First-principles data

Compound; System; Theory; Remark; Result
amorphous form of Ga₂O₃; "O atom (bonded to 3 Ga; 3.48 Å from the defect) at interstitial H (charge -1; as a hydroxyl; nearest metals Ga at 2.4 Å, Ga at 2.5 Å, Ga at 2.7 Å, Ga at 3.3 Å and Ga at 3.3 Å)"; LAK on r2SCAN geometries; "such values missed their lab check; a learned potential made the glass; metals trap two of the electrons; includes a lasting rearrangement of the glass"; quadrupole coupling C_Q of ¹⁷O 4.35 MHz
amorphous oxide of Ga and Zn in the atomic ratio 1:2; "O atom (bonded to 4 Zn; 3.83 Å from the defect) at interstitial H (charge +1; as a hydroxyl; nearest metals Zn at 2.4 Å, Ga at 2.4 Å, Zn at 2.5 Å, Zn at 2.7 Å and Ga at 2.9 Å)"; HSE06 on r2SCAN geometries; "such values missed their lab check; a learned potential made the glass"; quadrupole coupling C_Q of ¹⁷O 4.34 MHz
amorphous oxide of In and Ga in the atomic ratio 3:1; "O atom (bonded to 3 In and 1 Ga; to 2 In and 1 Ga without the defect; 2.61 Å from the defect) at an O vacancy holding two H (charge 0; as two H on metals; the missing O was bonded to 3 In and 1 Ga; nearest metals Ga at 2.1 Å, In at 2.2 Å, In at 2.2 Å, In at 2.3 Å and In at 3.6 Å)"; HSE06 on r2SCAN geometries; "such values missed their lab check; a learned potential made the glass"; quadrupole coupling C_Q of ¹⁷O 3.38 MHz
amorphous oxide of Ga and Zn in the atomic ratio 5:1; O atom (bonded to 3 Ga at 1.84 to 1.99 Å), melt-quench model no. 4, without defects; r²SCAN; "such values missed their lab check; a learned potential made the glass"; "quadrupole coupling C_Q of ¹⁷O 5.38 MHz; field-gradient asymmetry η 0.32"
amorphous oxide of In and Zn in the atomic ratio 1:5; "O atom (bonded to 1 In and 3 Zn; 3.04 Å from the defect) at an O vacancy (charge +2; the missing O was bonded to 2 In and 2 Zn; nearest metals In at 2.4 Å, In at 2.5 Å, Zn at 2.6 Å, Zn at 2.6 Å and Zn at 3.4 Å)"; LAK on r2SCAN geometries; "such values missed their lab check; a learned potential made the glass"; quadrupole coupling C_Q of ¹⁷O 1.68 MHz
a-InGaZnO (In:Ga:Zn = 1:4:1); "O atom (bonded to 1 In and 2 Ga; 3.68 Å from the defect) at interstitial H (charge -1; as a hydroxyl; nearest metals Ga at 2.2 Å, Ga at 2.7 Å, Ga at 2.7 Å, Ga at 2.8 Å and In at 3.0 Å)"; r²SCAN; "such values missed their lab check; a learned potential made the glass; metals trap two of the electrons, and in HSE06 such forms are almost never as stable as charge +1; includes a lasting rearrangement of the glass"; "quadrupole coupling C_Q of ¹⁷O 5.24 MHz; field-gradient asymmetry η 0.78"
amorphous oxide of Ga and Zn in the atomic ratio 2:1; "O atom (bonded to 2 Ga and 1 Zn; 3.98 Å from the defect) at interstitial H (charge -1; as a hydroxyl; nearest metals Ga at 2.4 Å, Zn at 2.5 Å, Zn at 3.1 Å, Ga at 3.1 Å and Zn at 3.2 Å)"; r²SCAN; "such values missed their lab check; a learned potential made the glass; it may ionize in a larger cell; metals trap two of the electrons"; "quadrupole coupling C_Q of ¹⁷O 5.07 MHz; field-gradient asymmetry η 0.78"
amorphous oxide of In and Ga in the atomic ratio 1:1; "O atom (bonded to 3 In and 1 Ga; 3.42 Å from the defect) at an O vacancy (charge +2; the missing O was bonded to 3 Ga; nearest metals Ga at 2.0 Å, Ga at 2.2 Å, Ga at 2.3 Å, Ga at 3.2 Å and In at 3.5 Å)"; HSE06 on r2SCAN geometries; "such values missed their lab check; a learned potential made the glass"; quadrupole coupling C_Q of ¹⁷O -1.95 MHz
a-InGaZnO (In:Ga:Zn = 1:3:6); O atom (bonded to 1 In, 1 Ga and 1 Zn at 1.84 to 2.16 Å), melt-quench model no. 7, without defects; HSE06 on r2SCAN geometries; "such values missed their lab check; a learned potential made the glass"; quadrupole coupling C_Q of ¹⁷O 5.35 MHz
melt-quenched amorphous InGaZnO₄ (quench rate 3 K/ps); "O atom (bonded to 4 In; 2.65 Å from the defect) at an O vacancy with one H 3.6 Å away (charge -1; as H on metal; the missing O was bonded to 2 In and 1 Zn; the metals nearest to the vacant site are Zn at 1.4 Å, Ga at 1.5 Å, In at 2.4 Å, Zn at 2.9 Å and Zn at 3.5 Å)"; HSE06 on r2SCAN geometries; "such values missed their lab check; a learned potential made the glass; metals trap two of the electrons, and in HSE06 such forms are almost never as stable as charge +1"; quadrupole coupling C_Q of ¹⁷O -2.41 MHz
amorphous oxide of In and Zn in the atomic ratio 2:1; "O atom (bonded to 4 In; 3.13 Å from the defect) at an O vacancy holding one H (charge +1; as H on metal; the missing O was bonded to 3 In; nearest metals In at 1.7 Å, In at 2.0 Å, In at 3.3 Å, Zn at 3.5 Å and In at 3.6 Å)"; r²SCAN; "such values missed their lab check; a learned potential made the glass; includes a lasting rearrangement of the glass"; "quadrupole coupling C_Q of ¹⁷O 2.28 MHz; field-gradient asymmetry η 0.82"
amorphous In-Ga oxide (In:Ga = 1:5); O atom (bonded to 1 In and 2 Ga at 1.84 to 2.17 Å), defect-free, quenched sample 5; r²SCAN; "such values missed their lab check; a learned potential made the glass"; "quadrupole coupling C_Q of ¹⁷O 4.64 MHz; field-gradient asymmetry η 0.39"
amorphous In-Ga-Zn oxide (In:Ga:Zn = 2:3:1); "O atom (bonded to 2 In, 1 Ga and 1 Zn; 3.79 Å from the defect) at interstitial H (charge -1; as H on metal; nearest metals Ga at 1.9 Å, In at 1.9 Å, Ga at 3.0 Å, Ga at 3.2 Å and Ga at 3.3 Å)"; LAK on r2SCAN geometries; "such values missed their lab check; a learned potential made the glass; usually not the lowest form at this charge"; quadrupole coupling C_Q of ¹⁷O 1.40 MHz
amorphous oxide of In and Zn in the atomic ratio 5:1; "O atom (bonded to 3 In and 1 Zn; 3.65 Å from the defect) at an O vacancy (charge +2; the missing O was bonded to 3 In and 1 Zn; nearest metals Zn at 2.1 Å, In at 2.4 Å, In at 2.5 Å, In at 2.6 Å and In at 3.1 Å)"; r²SCAN; "such values missed their lab check; a learned potential made the glass; the sign means little, as η is near 1"; "quadrupole coupling C_Q of ¹⁷O 3.69 MHz; field-gradient asymmetry η 0.94"
amorphous In-Ga-Zn oxide (In:Ga:Zn = 4:1:1); "O atom (bonded to 3 In; 3.54 Å from the defect) at interstitial H (charge +1; as a hydroxyl; nearest metals In at 2.5 Å, Zn at 2.5 Å, In at 2.6 Å, In at 2.8 Å and In at 3.0 Å)"; HSE06 on r2SCAN geometries; "such values missed their lab check; a learned potential made the glass"; quadrupole coupling C_Q of ¹⁷O 5.90 MHz
amorphous In-Ga-Zn oxide (In:Ga:Zn = 3:1:2); "O atom (bonded to 1 In and 3 Zn; 3.01 Å from the defect) at an O vacancy holding two H (charge +2; as one H on metal and a hydroxyl; the missing O was bonded to 1 In and 2 Zn; nearest metals Zn at 1.9 Å, Zn at 2.0 Å, In at 2.1 Å, In at 3.3 Å and Ga at 3.4 Å)"; r²SCAN; "such values missed their lab check; a learned potential made the glass; the sign means little, as η is near 1"; "quadrupole coupling C_Q of ¹⁷O -2.83 MHz; field-gradient asymmetry η 0.97"
amorphous In-Ga oxide (In:Ga = 1:2); O atom (bonded to 2 In and 1 Ga at 1.81 to 2.10 Å), defect-free, quenched sample 8; HSE06 on r2SCAN geometries; "such values missed their lab check; a learned potential made the glass"; quadrupole coupling C_Q of ¹⁷O 5.19 MHz
a-InGaZnO (In:Ga:Zn = 10:1:1); "O atom (bonded to 4 In; 3.52 Å from the defect) at interstitial H (charge -1; as H on metal; nearest metals Zn at 1.8 Å, In at 1.9 Å, In at 2.9 Å, In at 3.3 Å and In at 3.4 Å)"; r²SCAN; "such values missed their lab check; a learned potential made the glass; the structure isn't a minimum in HSE06; usually not the lowest form at this charge"; "quadrupole coupling C_Q of ¹⁷O -2.71 MHz; field-gradient asymmetry η 0.45"
amorphous oxide of In and Zn in the atomic ratio 1:2; "O atom (bonded to 2 In and 2 Zn; 3.94 Å from the defect) (the higher in coupling of 2 such) at an O vacancy holding two H (charge +2; as one H on metal and a hydroxyl; the missing O was bonded to 2 In and 2 Zn; nearest metals In at 2.1 Å, Zn at 2.1 Å, Zn at 2.4 Å, In at 2.8 Å and Zn at 3.0 Å)"; HSE06 on r2SCAN geometries; "such values missed their lab check; a learned potential made the glass"; quadrupole coupling C_Q of ¹⁷O 1.82 MHz
a-InGaZnO (In:Ga:Zn = 2:1:1); "O atom (bonded to 1 In, 1 Ga and 2 Zn; 3.17 Å from the defect) at an O vacancy holding one H (charge +1; as H on metal; the missing O was bonded to 1 In and 2 Ga; nearest metals Ga at 1.7 Å, Ga at 2.2 Å, In at 2.3 Å, In at 3.0 Å and Zn at 3.4 Å)"; LAK on r2SCAN geometries; "such values missed their lab check; a learned potential made the glass"; quadrupole coupling C_Q of ¹⁷O 3.27 MHz
amorphous In-Ga-Zn oxide (In:Ga:Zn = 2:1:2); "O atom (bonded to 2 In and 1 Zn; 1.70 Å from the defect) at interstitial H (charge -1; as a hydroxyl; nearest metals Ga at 2.3 Å, Zn at 2.4 Å, In at 2.9 Å, Zn at 3.1 Å and In at 3.3 Å)"; LAK on r2SCAN geometries; "such values missed their lab check; a learned potential made the glass; the structure isn't a minimum in HSE06; metals trap two of the electrons, and in HSE06 such forms are almost never as stable as charge +1; includes a lasting rearrangement of the glass; the sign means little, as η is near 1"; quadrupole coupling C_Q of ¹⁷O 3.66 MHz
a-InGaZnO (In:Ga:Zn = 1:2:1); "O atom (bonded to 1 In and 2 Ga; 2.23 Å from the defect) at interstitial H (charge -1; as a hydroxyl; nearest metals Ga at 2.4 Å, Ga at 2.5 Å, In at 3.1 Å, Ga at 3.3 Å and Ga at 3.3 Å)"; r²SCAN; "such values missed their lab check; a learned potential made the glass; metals trap two of the electrons, and in HSE06 such forms are almost never as stable as charge +1; includes a lasting rearrangement of the glass"; "quadrupole coupling C_Q of ¹⁷O 3.59 MHz; field-gradient asymmetry η 0.61"
amorphous In2O3; "O atom (bonded to 3 In; 2.05 Å from the defect) at interstitial H (charge +1; as a hydroxyl; nearest metals In at 2.6 Å, In at 2.7 Å, In at 3.1 Å, In at 3.3 Å and In at 3.4 Å)"; r²SCAN; "such values missed their lab check; a learned potential made the glass; includes a lasting rearrangement of the glass"; "quadrupole coupling C_Q of ¹⁷O 4.09 MHz; field-gradient asymmetry η 0.73"
amorphous In-Ga-Zn oxide (In:Ga:Zn = 1:1:2); "O atom (bonded to 2 In and 2 Zn; 3.22 Å from the defect) at an O vacancy (charge +2; the missing O was bonded to 2 In and 2 Zn; nearest metals Zn at 2.3 Å, In at 2.3 Å, In at 2.3 Å, Zn at 2.8 Å and Zn at 3.2 Å)"; HSE06 on r2SCAN geometries; "such values missed their lab check; a learned potential made the glass"; quadrupole coupling C_Q of ¹⁷O 1.90 MHz